DFT results

* monoclinic Fe3Se4(20-1) slab (C2/m, #12), Se termination above Se and Fe: r2SCAN outer atoms move out from slab middle (Se) 0.00 Å